Calculated properties

SevenNet-l3i5 (machine-learned potential) gives the (100) surface plane of α-MoSi2 (6.4-Å-thick slab) a surface energy per unit area of 2.06 J m⁻². PBEsol predicts that the (101) surface plane of tetragonal KAlTe2 (space group I4/mcm, tetragonal) (5.3-Å-thick slab) has a surface energy per unit area of 0.14 J m⁻². AM05 gives the (100) surface plane of orthorhombic GaAl4Sb5 (space group Imm2, orthorhombic) (8.7-Å-thick slab) (remark: doubtful: it includes the strain energy of another functional's geometry) a surface energy per unit area of 0.59 J m⁻². PBE gives the (11-20) surface of MoN (space group P63/mmc) (7.0 Å film) (remark: doubtful: it includes the strain energy of another functional's geometry) a surface energy per unit area of 2.39 J m⁻².